DFT results

Cd3MnTe4 [Pmm2] by HSE06 => computed band gap E$_{g}$ 2.01 eV
Cd$_{2}$Ge$_{2}$As$_{3}$P [C2] by DD-RSH-CAM with spin-orbit coupling => computed band gap E$_{g}$ 0.74 eV
InCdLiSe$_{3}$ [Cm] by HSE06 => computed band gap E$_{g}$ 2.04 eV
InCuTeS [I2$_{1}$2$_{1}$2$_{1}$] by HSE06 => computed band gap E$_{g}$ 0.78 eV
As$_{2}$TeS$_{2}$ [R$\bar{3}$m] by HSE06 with spin-orbit coupling => computed band gap E$_{g}$ 0.92 eV
sulvanite-type VCu$_{3}$Te$_{4}$ by HSE06 => computed band gap E$_{g}$ 1.10 eV
laitakarite (Bi$_{4}$Se$_{3}$) by r2SCAN+D4 => computed band gap E$_{g}$ 0.00 eV
ZnCdMg$_{2}$S$_{4}$ [I$\bar{4}$2m] by r2SCAN => computed band gap E$_{g}$ 2.91 eV